[GGA-PBEsol] La₆Ru₂Zn intermetallic (space group C2/m): DOS within ~0.2 eV of E_F = 0.981 states/eV per atom, G_H = 16.65 GPa, modulus of elasticity (Hill average) = 44.03 GPa, polycrystalline Poisson's ratio ν (Hill average) = 0.322, aggregate compressional wave velocity V_P = 2.869 km/s, transverse elastic wave velocity in the polycrystal = 1.470 km/s
[HSE] WPd₁₂Sn₃ intermetallic (space group P4/mmm), neutral point defect Va(Pd) (site 3 of 5), calculated in a cell of 32 atoms: DOS within ~0.4 eV of E_F = 0.406 states/eV per atom
[HSE] strontium copper oxide (SrCu₂O₃) (space group Cmmm), point defect Ti(Sr), 1 in every 6 substituted: maximum local spin moment = 0.713 μ_B
[LDA] CaGeO3 (space group R-3), (11-20) surface, 5.2 Å film (remark: doubtful: it includes the strain energy of another functional's geometry): surface energy = 1.16 J m-2
[GGA-PBEsol] RuRhCo₃ intermetallic (space group Cm): DOS within ~0.4 eV of E_F = 1.458 states/eV per atom, spin polarization around the Fermi energy = -11.12 %, maximum local spin moment = 1.041 μ_B
[PET-OMat-S (machine-learned potential)] K2CdGeSeS3 (space group Cm): G_H = 10.76 GPa, modulus of elasticity (Hill average) = 27.72 GPa, ω_max(Γ) of the simulation cell = 351.5 cm-1, mixing energy relative to K₂CdGeSe₄ and K₂CdGeS₄ in the I-42m structure = 3.212 meV/atom, polycrystalline Poisson's ratio ν (Hill average) = 0.288, aggregate compressional wave velocity V_P = 3.254 km/s
[HSE] Mg₃RhCu₂ intermetallic (space group P-3m1), neutral point defect Mg(Cu), 36-atom simulation cell, with respect to the elemental phases (remark: doubtful: it includes the strain energy of another functional's geometry): formation energy = 0.49 eV
[GGA-PBEsol] SrCeI4 (space group C2/c), (100) surface, 8.3 Å film: DOS within ~0.2 eV of E_F = 1.350 states/eV per atom, spin polarization around the Fermi energy = 92.04 %, maximum local spin moment = 1.151 μ_B
[PET-MAD-S 1.6+D3(BJ) (machine-learned potential)] Ga₄TeSe₂S (space group P2/m): atomic volume = 25.1 Å³ per atom
[r²SCAN] Pd₃Cu₅ intermetallic (space group Cmmm), neutral point defect Va(Cu) (site 2 of 3), calculated in a cell of 32 atoms: DOS within ~0.4 eV of E_F = 0.490 states/eV per atom
[r²SCAN] LaNi₃Zn₂ intermetallic (space group P6/mmm): DOS within ~0.4 eV of E_F = 0.504 states/eV per atom
[SCAN] Ti₂SnS₂SeTe₃ (space group P1) (remark: doubtful: it includes the strain energy of another functional's geometry): mixing energy relative to Ti₃S₂SeTe₃ and Sn₃S₂SeTe₃ in the R3 structure = 31.19 meV/atom
[r2SCAN+rVV10+SOC] magnesium cadmium mercury telluride (MgCd₅HgTe₇) (space group P1), point defect Bi(Te) (site 5 of 7), 1 in every 14 substituted (remark: doubtful: it includes the strain energy of another functional's geometry): substitution energy E_sub = 1.89 eV
[LDA] Rh₆SnPb intermetallic (space group Cmmm): DOS within ~0.4 eV of E_F = 1.130 states/eV per atom
[HSE] Mo₅Ir₄Rh intermetallic (space group P4/mmm), (110)-oriented surface, 3.9-Å-thick slab: computed band gap = 0.00 eV
[optB88-vdW] tantalum tungsten molybdenum oxide (Ta₂WMoO₁₁) (space group R3m), atomically thin sheet, layer count 2 (remark: doubtful): ionization energy = 8.80 eV
[AK13] MgVO3 (space group Cmcm), Ru substituting for V, 1 in 6: total magnetic moment per cell = 7 μ_B, maximum local spin moment = 1.394 μ_B
[r2SCAN+SOC] Pt₄AuSn intermetallic (space group P2₁/m), (001)-oriented surface, 13.8-Å-thick slab (remark: doubtful: it includes the strain energy of another functional's geometry): surface energy = 1.08 J m-2
[rev-vdW-DF2] V4Rh5, (100) film, about 8 Å thick ({110} on the underlying cubic axes), with Ir for the outermost Rh: WF = 4.91 eV
[mBJ] MgHgSi₂P₄ (space group I-4): m_e* = 0.28 m0
[HSE] Ta₅Ru₆Cu intermetallic (space group Immm), neutral point defect Hᵢ, 24-atom simulation cell, with respect to the elemental phases (remark: doubtful: it includes the strain energy of another functional's geometry): formation energy = 0.52 eV
[rVV10] CdI2-type SiS₂: computed widest DOS gap near the Fermi level E_F = 1.322 eV, computed HOMO-LUMO gap = 1.322 eV
[HSE12s] NbMoSi (space group Pnma): computed band gap = 0.00 eV
[GGA-PBEsol] Sb₃Te₂ (space group R-3m), point defect Se(Te), 1 in every 26 substituted: DOS within ~0.4 eV of E_F = 0.500 states/eV per atom